CoThF6 (R-3)
functional: r2SCAN+U
local magnetic moment on Co: 2.65 μB